First-principles data

Within PBEsol on HSE06 geometries, Be on Al's site next to Zn on Al's site in wurtzite AlN (P63mc) (charge -1, spin 1/2, about Cs symmetry, nucleus: Al with 4 N at 1.87 to 1.90 Å, 1.9 Å from the atom with the most spin, mean of 2 alike) (remark: the isotropic part lacks core polarization) is found to have a ²⁷Al Fermi contact coupling A_iso of -18.7 MHz and a ²⁷Al anisotropic hyperfine constant b (A∥ = a + 2b) of 0.68 MHz.